Calculated properties

With DFT (r2SCAN), we obtain for the Ca-Mg-In compound Ca<sub>3</sub>Mg<sub>2</sub>In [P4/mmm, No. 123] an interband ε2 (0.5 eV) of 64, an interband ε2 (0.75 eV) of 17, an interband ε2 (1 eV) of 7.3, an interband ε2 (1.25 eV) of 7.8, an interband ε2 (1.5 eV) of 12 and an interband ε2 (2 eV) of 12.
With r2SCAN+rVV10, we obtain for C<sub>4</sub>H<sub>12</sub>Cl<sub>2</sub>CoN<sub>20</sub> [P4nc, No. 104] an electrons per atom (filled shells, H 1s) of 0.4, a band centre from the valence band top (filled shells, H 1s) of -8.95 eV, an electrons per atom (filled shells, Cl 3p) of 5.6 and a band centre from the valence band top (filled shells, Cl 3p) of -2.69 eV.
With hybrid DFT (HSE06), we obtain for the Ca-Mn-Bi compound CaMn<sub>2</sub>Bi<sub>2</sub> [P2<sub>1</sub>/m, No. 11] a computed least direct gap of 0.57 eV.
With DFT (r2SCAN), we obtain for Co3Si [Pnma] a field gradient Vzz (Si) of 1.90 ×10²¹ V/m² and a field gradient's asymmetry (Si) of 0.22.
With DFT (r2SCAN), we obtain for Sc4RhAg [F-43m] a nearest neighbours (Sc–Rh) of 2.66 Å, a nearest neighbours (Ag–Ag) of 2.95 Å and a nearest neighbours (Sc–Ag) of 2.97 Å.
With r2SCAN+rVV10, we obtain for CuC<sub>12</sub>N<sub>4</sub>H<sub>8</sub>Br<sub>2</sub> [P-1, No. 2] a mean Bader basin volume (Cu) of 11.1 Å³, a mean Bader basin volume (C) of 9.9 Å³, a mean Bader basin volume (N) of 15.8 Å³, a mean Bader basin volume (H) of 5.5 Å³ and a mean Bader basin volume (Br) of 37.2 Å³.
Calculations on Ba2GeSb2 [C2/m] with r2SCAN+rVV10 yield a nearest neighbours (Ge–Sb) of 2.69 Å, a nearest neighbours (Ba–Ge) of 3.21 Å and a nearest neighbours (Ba–Sb) of 3.46 Å.
With hybrid DFT (HSE06), we obtain for the potassium cobalt scandium bromide KCoScBr<sub>6</sub> [C2, No. 5] a computed band gap of 3.90 eV.
Calculations on the 151Eu Mössbauer resonance in EuAs2O6 [P-31m, trigonal] with DFT (r2SCAN) yield an isomer shift against EuF3 (Eu) of -12.3 mm/s, a quadrupole coupling (Eu) of -20.66 mm/s, a field gradient Vzz (Eu) of -16.4 ×10²¹ V/m² and a field gradient's asymmetry (Eu) of 0.00.
With DFT (r2SCAN), we obtain for the Ba-Au-Zn compound BaAuZn<sub>11</sub> [C2/m, No. 12] a nearest neighbours (Au–Zn) of 2.57 Å, a nearest neighbours (Zn–Zn) of 2.57 Å and a nearest neighbours (Ba–Zn) of 3.33 Å.
With DFT (r2SCAN), we obtain for K<sub>3</sub>LuSi<sub>3</sub>O<sub>9</sub> [Pmn2<sub>1</sub>, No. 31] an energy above hull of 2 meV/atom, a cohesive energy of 5.85 eV/atom and a density of 3.40 g/cm³.
Calculations on the rubidium gadolinium telluride RbGdTe<sub>2</sub> [R-3m, No. 166] with r2SCAN+rVV10 shifted to the HSE06 gap yield a computed onset above band gap of 0.29 eV, an onset of direct absorption at 10 per μm of 2.79 eV, a direct absorption at 589 nm of 0.11 per μm and an efficiency of an ideal solar cell 0.5 μm thick by direct absorption of 14.7 %.